Computed values

When ordered Si0.25Ge0.75 (P3m1, #156) is calculated with LDA, the heat of formation is 0.03 eV per atom.
When LiMg2Ag (Fm-3m, #225) is calculated with vdW-DF-C09, the heat of formation is -0.20 eV per atom.
We ran PET-OMat-S (machine-learned potential) on Al4PSb3 (Cmmm) (remark: doubtful: it relaxed to a cell whose proportions differ from the given one's by over 8%) and found that its heat of formation is 0.17 eV per atom.
We ran LDA on Ba2BiSbS6 (Fm-3m) and found that its heat of formation is -0.98 eV per atom.